Computed values

Formula  Symmetry  System  Method  Remark  Result
CeSn  No. 221  -  DFT (PBEsol)  without LO-TO splitting  highest zone-center phonon frequency 121 cm⁻¹
Hf4FeCuP2  No. 6  +1% uniaxial strain along [001]  PET-OMat-S (machine-learned potential)  -  volume 16.5 Å³ per atom
ordered In0.125Ga0.375Al0.5N  No. 156  -  DFT (PBEsol)  -  volume 11.4 Å³ per atom
InSiTe3  -  isolated sheet, -1.5% biaxial strain in its plane  HSE06 hybrid DFT  -  calculated smallest direct gap 1.535 eV; energy relative to the unstrained cell 4.571 meV/atom; mean in-plane stress, positive in tension -1.159 N/m
BaPbCl  No. 166  -  HSE06+D3(BJ)  -  calculated band gap 0.00 eV
Ga3Al5N8  Pm  Pm order with 58% unlike pairs  r2SCAN meta-GGA  -  volume 10.8 Å³ per atom
TiNbMo5  Fmm2  -  r2SCAN meta-GGA  -  density of states within about 0.2 eV of the Fermi level 0.763 states/eV per atom
ordered AuAl0.5In0.5O2  No. 166  -  DFT (PBEsol)  -  bulk modulus 158 GPa